First-principles data

r2SCAN with half a core hole predicts that an O atom (neighbours Ga at 1.87 Å (which has 4 O), Zn at 2.01 Å (4 O), Zn at 2.08 Å (4 O), In at 2.30 Å (6 O)) in a-InGaZnO4 obtained at a quenching rate of 270 K ps⁻¹ (quenched structure 5, no defects, broadening of 1 eV, energy axis shifted so the ZnO peak matches experiment) (remark: not checked against measurements; a learned potential made the glass) has an O K-edge peak absorption cross section (single peak) of 1.82 Mb.

r2SCAN with half a core hole gives an O atom (neighbours Ga at 1.88 Å (which has 4 O), Zn at 1.97 Å (4 O), Zn at 2.02 Å (4 O), Zn at 2.42 Å (5 O)) in amorphous oxide of Ga and Zn in the atomic ratio 1:2 (quenched structure 7, no defects, broadening of 1 eV, energy axis shifted so the ZnO peak matches experiment) (remark: not checked against measurements; a learned potential made the glass) an O K-edge σ_abs at peak 1 of 4 of 1.01 Mb, a cross section at the 2nd of 4 maxima in the O K-edge NEXAFS of 1.06 Mb, an O K-edge XAS peak height (absolute cross section, 3rd of 4 peaks) of 0.77 Mb and a maximum cross-section of the 4th of 4 peaks in the O K-edge absorption spectrum of 0.59 Mb.

LAK with a full core hole on r2SCAN geometries predicts that an O atom (of a hydroxyl; neighbours Zn at 2.06 Å (which has 4 O), Zn at 2.07 Å (4 O), In at 2.18 Å (6 O); H at 0.979 Å; 0.98 Å from the defect) at interstitial H (charge +1; as a hydroxyl; nearest metals Zn at 2.3 Å, Zn at 2.5 Å, Zn at 2.5 Å, Zn at 2.5 Å and In at 2.6 Å) in amorphous oxide of In and Zn in the atomic ratio 1:3 (convolved with a 1 eV broadening function, energies calibrated on the observed peak of ZnO) (remark: not checked against measurements; a learned potential made the glass) has an O K-edge peak absorption cross section (single peak) of 1.34 Mb.

r2SCAN with half a core hole gives an O atom (neighbours Ga at 1.85 Å (which has 4 O), Ga at 1.89 Å (4 O), In at 2.45 Å (5 O)) in amorphous In-Ga oxide (In:Ga = 1:2) (defect-free, quenched sample 8, 1 eV broadening, energy scale calibrated to ZnO's measured peak) (remark: not checked against measurements; a learned potential made the glass) an O K-edge σ_abs at peak 1 of 3 of 1.01 Mb, a cross section at the 2nd of 3 maxima in the O K-edge NEXAFS of 1.17 Mb and an O K-edge XAS peak height (absolute cross section, 3rd of 3 peaks) of 0.52 Mb.

r2SCAN with a full core hole gives an O atom (neighbours Zn at 1.99 Å (which has 4 O), In at 2.16 Å (5 O), In at 2.17 Å (6 O), In at 2.46 Å (3 O); 2.4 Å from the defect) at an O vacancy (charge 0; the missing O was bonded to 3 In and 1 Ga; nearest metals In at 1.4 Å, Ga at 2.1 Å, In at 2.3 Å, In at 2.6 Å and Zn at 3.3 Å) in amorphous indium gallium zinc oxide with an atomic ratio of In:Ga:Zn = 3:2:1 (convolved with a 1 eV broadening function, energies calibrated on the observed peak of ZnO) (remark: not checked against measurements; a learned potential made the glass; it may ionize in a larger cell) an O K-edge peak absorption cross section (single peak) of 1.31 Mb.

LAK with a full core hole on r2SCAN geometries predicts that an O atom (neighbours Ga at 1.81 Å (which has 4 O), Zn at 1.95 Å (4 O), Zn at 1.95 Å (4 O); 3.22 Å from the defect) at an O vacancy (charge 0; the missing O was bonded to 1 Ga and 3 Zn; nearest metals Zn at 1.4 Å, Zn at 1.8 Å, Zn at 1.9 Å, Ga at 3.0 Å and Zn at 3.4 Å) in amorphous Ga-Zn oxide (Ga:Zn = 1:5) (1 eV broadening, energy scale calibrated to ZnO's measured peak) (remark: not checked against measurements; a learned potential made the glass; includes a lasting rearrangement of the glass) has an O K-edge σ_abs at peak 1 of 3 of 1.10 Mb, a cross section at the 2nd of 3 maxima in the O K-edge NEXAFS of 0.88 Mb and an O K-edge XAS peak height (absolute cross section, 3rd of 3 peaks) of 0.39 Mb.

r2SCAN with half a core hole gives an O atom (neighbours Ga at 1.87 Å (which has 4 O), Ga at 1.90 Å (5 O), Zn at 1.96 Å (4 O)) in amorphous oxide of Ga and Zn in the atomic ratio 1:1 (quenched structure 2, no defects, broadening of 1 eV, energy axis shifted so the ZnO peak matches experiment) (remark: not checked against measurements; a learned potential made the glass) an O K-edge σ_abs at peak 1 of 3 of 1.17 Mb, a cross section at the 2nd of 3 maxima in the O K-edge NEXAFS of 1.10 Mb and an O K-edge XAS peak height (absolute cross section, 3rd of 3 peaks) of 0.73 Mb.

LAK with a full core hole on r2SCAN geometries predicts that an O atom (neighbours Zn at 1.99 Å (which has 4 O), In at 2.14 Å (6 O), In at 2.17 Å (6 O), In at 2.17 Å (5 O)) in amorphous oxide of In and Zn in the atomic ratio 1:2 (quenched structure 1, no defects, broadening of 1 eV, energy axis shifted so the ZnO peak matches experiment) (remark: not checked against measurements; a learned potential made the glass) has an O K-edge σ_abs at peak 1 of 2 of 1.03 Mb and a cross section at the 2nd of 2 maxima in the O K-edge NEXAFS of 0.67 Mb.

r2SCAN with half a core hole gives an O atom (neighbours Ga at 1.85 Å (which has 4 O), Ga at 1.87 Å (4 O), Ga at 2.20 Å (5 O), Zn at 2.28 Å (6 O)) in amorphous oxide of Ga and Zn in the atomic ratio 2:1 (quenched structure 1, no defects, broadening of 1 eV, energy axis shifted so the ZnO peak matches experiment) (remark: not checked against measurements; a learned potential made the glass) an O K-edge peak absorption cross section (single peak) of 1.23 Mb.

r2SCAN with a full core hole predicts that an O atom (of a hydroxyl; neighbours Ga at 1.86 Å (which has 4 O), Zn at 2.00 Å (4 O); H at 0.975 Å; 0.97 Å from the defect) at interstitial H (charge +1; as a hydroxyl; nearest metals Ga at 2.4 Å, Zn at 2.4 Å, Ga at 2.9 Å, Zn at 3.0 Å and In at 3.3 Å) in amorphous indium gallium zinc oxide with an atomic ratio of In:Ga:Zn = 2:1:2 (convolved with a 1 eV broadening function, energies calibrated on the observed peak of ZnO) (remark: not checked against measurements; a learned potential made the glass) has an O K-edge σ_abs at peak 1 of 3 of 1.80 Mb, a cross section at the 2nd of 3 maxima in the O K-edge NEXAFS of 0.58 Mb and an O K-edge XAS peak height (absolute cross section, 3rd of 3 peaks) of 0.49 Mb.

LAK with a full core hole on r2SCAN geometries predicts that an O atom (neighbours In at 2.09 Å (which has 5 O), In at 2.15 Å (5 O), In at 2.19 Å (5 O), In at 2.31 Å (6 O)) in amorphous-phase In2O3 (quenched structure 7, no defects, broadening of 1 eV, energy axis shifted so the ZnO peak matches experiment) (remark: not checked against measurements; a learned potential made the glass) has an O K-edge σ_abs at peak 1 of 2 of 1.07 Mb and a cross section at the 2nd of 2 maxima in the O K-edge NEXAFS of 0.79 Mb.

r2SCAN with half a core hole predicts that an O atom (neighbours Ga at 1.87 Å (which has 4 O), Zn at 1.96 Å (4 O), In at 2.21 Å (6 O), In at 2.59 Å (6 O)) in amorphous In-Ga-Zn oxide (In:Ga:Zn = 2:1:1) (defect-free, quenched sample 7, 1 eV broadening, energy scale calibrated to ZnO's measured peak) (remark: not checked against measurements; a learned potential made the glass) has an O K-edge σ_abs at peak 1 of 4 of 1.05 Mb, a cross section at the 2nd of 4 maxima in the O K-edge NEXAFS of 0.97 Mb, an O K-edge XAS peak height (absolute cross section, 3rd of 4 peaks) of 1.01 Mb and a maximum cross-section of the 4th of 4 peaks in the O K-edge absorption spectrum of 0.43 Mb.

r2SCAN with a full core hole gives an O atom (neighbours Zn at 1.96 Å (which has 4 O), In at 2.02 Å (5 O), In at 2.08 Å (5 O)) in amorphous In-Ga-Zn oxide (In:Ga:Zn = 4:2:3) (defect-free, quenched sample 5, 1 eV broadening, energy scale calibrated to ZnO's measured peak) (remark: not checked against measurements; a learned potential made the glass) an O K-edge σ_abs at peak 1 of 4 of 0.76 Mb, a cross section at the 2nd of 4 maxima in the O K-edge NEXAFS of 0.58 Mb, an O K-edge XAS peak height (absolute cross section, 3rd of 4 peaks) of 0.79 Mb and a maximum cross-section of the 4th of 4 peaks in the O K-edge absorption spectrum of 0.60 Mb.

LAK with a full core hole on r2SCAN geometries predicts that an O atom (neighbours Ga at 1.81 Å (which has 4 O), Ga at 1.93 Å (5 O), Ga at 1.95 Å (5 O)) in amorphous Ga-Zn oxide (Ga:Zn = 5:1) (defect-free, quenched sample 2, 1 eV broadening, energy scale calibrated to ZnO's measured peak) (remark: not checked against measurements; a learned potential made the glass) has an O K-edge σ_abs at peak 1 of 4 of 1.17 Mb, a cross section at the 2nd of 4 maxima in the O K-edge NEXAFS of 0.92 Mb, an O K-edge XAS peak height (absolute cross section, 3rd of 4 peaks) of 0.58 Mb and a maximum cross-section of the 4th of 4 peaks in the O K-edge absorption spectrum of 0.40 Mb.

r2SCAN with a full core hole predicts that an O atom (neighbours Zn at 1.97 Å (which has 4 O), In at 2.03 Å (5 O), In at 2.13 Å (6 O)) in amorphous In-Ga-Zn oxide (In:Ga:Zn = 2:1:3) (defect-free, quenched sample 6, 1 eV broadening, energy scale calibrated to ZnO's measured peak) (remark: not checked against measurements; a learned potential made the glass) has an O K-edge σ_abs at peak 1 of 2 of 1.10 Mb and a cross section at the 2nd of 2 maxima in the O K-edge NEXAFS of 0.63 Mb.

LAK with a full core hole on r2SCAN geometries gives an O atom (of a hydroxyl; neighbours Ga at 1.83 Å (which has 4 O), Ga at 2.07 Å (5 O); H at 0.983 Å; 0.98 Å from the defect) at interstitial H (charge +1; as a hydroxyl; nearest metals Ga at 2.3 Å, Ga at 2.6 Å, Ga at 2.6 Å, Ga at 2.7 Å and Ga at 2.9 Å) in amorphous oxide of In and Ga in the atomic ratio 1:5 (convolved with a 1 eV broadening function, energies calibrated on the observed peak of ZnO) (remark: not checked against measurements; a learned potential made the glass) an O K-edge σ_abs at peak 1 of 4 of 0.92 Mb, a cross section at the 2nd of 4 maxima in the O K-edge NEXAFS of 1.14 Mb, an O K-edge XAS peak height (absolute cross section, 3rd of 4 peaks) of 1.27 Mb and a maximum cross-section of the 4th of 4 peaks in the O K-edge absorption spectrum of 0.37 Mb.

r2SCAN with a full core hole gives an O atom (neighbours Zn at 1.84 Å (which has 4 O), Zn at 1.98 Å (4 O), Zn at 2.05 Å (5 O), In at 2.16 Å (6 O)) in amorphous In-Zn oxide (In:Zn = 1:5) (defect-free, quenched sample 3, 1 eV broadening, energy scale calibrated to ZnO's measured peak) (remark: not checked against measurements; a learned potential made the glass) an O K-edge σ_abs at peak 1 of 4 of 0.80 Mb, a cross section at the 2nd of 4 maxima in the O K-edge NEXAFS of 0.89 Mb, an O K-edge XAS peak height (absolute cross section, 3rd of 4 peaks) of 0.79 Mb and a maximum cross-section of the 4th of 4 peaks in the O K-edge absorption spectrum of 0.40 Mb.

LAK with a full core hole on r2SCAN geometries gives an O atom (neighbours In at 2.09 Å (which has 5 O), In at 2.10 Å (6 O), In at 2.13 Å (5 O)) in amorphous oxide of In and Zn in the atomic ratio 5:1 (quenched structure 6, no defects, broadening of 1 eV, energy axis shifted so the ZnO peak matches experiment) (remark: not checked against measurements; a learned potential made the glass) an O K-edge σ_abs at peak 1 of 3 of 1.01 Mb, a cross section at the 2nd of 3 maxima in the O K-edge NEXAFS of 0.64 Mb and an O K-edge XAS peak height (absolute cross section, 3rd of 3 peaks) of 0.65 Mb.

r2SCAN with a full core hole gives an O atom (neighbours Zn at 1.89 Å (which has 4 O), Zn at 1.89 Å (4 O), In at 2.02 Å (5 O)) in amorphous In-Ga-Zn oxide (In:Ga:Zn = 1:3:6) (defect-free, quenched sample 7, 1 eV broadening, energy scale calibrated to ZnO's measured peak) (remark: not checked against measurements; a learned potential made the glass) an O K-edge σ_abs at peak 1 of 2 of 1.09 Mb and a cross section at the 2nd of 2 maxima in the O K-edge NEXAFS of 0.53 Mb.

r2SCAN with a full core hole gives an O atom (neighbours Ga at 1.84 Å (which has 4 O), Ga at 1.90 Å (5 O), In at 2.11 Å (5 O); 2.9 Å from the defect) at an O vacancy (charge +2; the missing O was bonded to 2 Ga and 1 Zn; nearest metals Ga at 1.9 Å, Zn at 2.6 Å, Ga at 2.6 Å, Ga at 3.3 Å and Zn at 3.4 Å) in amorphous indium gallium zinc oxide with an atomic ratio of In:Ga:Zn = 1:3:2 (convolved with a 1 eV broadening function, energies calibrated on the observed peak of ZnO) (remark: not checked against measurements; a learned potential made the glass) an O K-edge σ_abs at peak 1 of 5 of 0.91 Mb, a cross section at the 2nd of 5 maxima in the O K-edge NEXAFS of 1.13 Mb, an O K-edge XAS peak height (absolute cross section, 3rd of 5 peaks) of 0.58 Mb, a maximum cross-section of the 4th of 5 peaks in the O K-edge absorption spectrum of 0.45 Mb and a maximum cross-section of the 5th of 5 peaks in the O K-edge absorption spectrum of 0.43 Mb.

r2SCAN with half a core hole predicts that an O atom (neighbours Ga at 1.84 Å (which has 4 O), Ga at 1.85 Å (4 O), Ga at 1.87 Å (4 O)) in amorphous indium gallium zinc oxide with an atomic ratio of In:Ga:Zn = 1:4:1 (quenched structure 3, no defects, broadening of 1 eV, energy axis shifted so the ZnO peak matches experiment) (remark: not checked against measurements; a learned potential made the glass) has an O K-edge σ_abs at peak 1 of 3 of 1.08 Mb, a cross section at the 2nd of 3 maxima in the O K-edge NEXAFS of 1.42 Mb and an O K-edge XAS peak height (absolute cross section, 3rd of 3 peaks) of 0.47 Mb.

r2SCAN with a full core hole predicts that an O atom (neighbours Ga at 1.81 Å (which has 4 O), In at 2.10 Å (6 O), In at 2.27 Å (5 O); 3.37 Å from the defect) at an O vacancy (charge 0; the missing O was bonded to 4 In; nearest metals In at 1.8 Å, In at 1.9 Å, In at 1.9 Å, In at 3.6 Å and In at 3.7 Å) in amorphous indium gallium zinc oxide with an atomic ratio of In:Ga:Zn = 5:1:3 (convolved with a 1 eV broadening function, energies calibrated on the observed peak of ZnO) (remark: not checked against measurements; a learned potential made the glass) has an O K-edge σ_abs at peak 1 of 2 of 0.91 Mb and a cross section at the 2nd of 2 maxima in the O K-edge NEXAFS of 0.85 Mb.

LAK with a full core hole on r2SCAN geometries gives an O atom (neighbours Ga at 1.99 Å (which has 5 O), In at 2.15 Å (5 O), In at 2.18 Å (6 O), In at 2.45 Å (5 O); 2.8 Å from the defect) at an O vacancy (charge +2; the missing O was bonded to 3 In; nearest metals In at 2.7 Å, In at 2.7 Å, Ga at 2.8 Å, In at 2.9 Å and In at 3.2 Å) in amorphous oxide of In and Ga in the atomic ratio 1:1 (convolved with a 1 eV broadening function, energies calibrated on the observed peak of ZnO) (remark: not checked against measurements; a learned potential made the glass) an O K-edge σ_abs at peak 1 of 3 of 1.09 Mb, a cross section at the 2nd of 3 maxima in the O K-edge NEXAFS of 0.60 Mb and an O K-edge XAS peak height (absolute cross section, 3rd of 3 peaks) of 0.54 Mb.

r2SCAN with a full core hole gives an O atom (neighbours In at 2.15 Å (which has 6 O), In at 2.18 Å (6 O), Zn at 2.20 Å (5 O), In at 2.24 Å (6 O)) in amorphous indium gallium zinc oxide with an atomic ratio of In:Ga:Zn = 4:1:1 (quenched structure 6, no defects, broadening of 1 eV, energy axis shifted so the ZnO peak matches experiment) (remark: not checked against measurements; a learned potential made the glass) an O K-edge σ_abs at peak 1 of 2 of 1.41 Mb and a cross section at the 2nd of 2 maxima in the O K-edge NEXAFS of 0.83 Mb.